First-principles data

## GaAlSb2 in P-4m2, fluorine interstitial, ordered alloy
r2SCAN+rVV10 results
Bader charge of the F atom (defect charge +1): -0.91 e
Bader charge of the F atom (defect charge -1): -0.99 e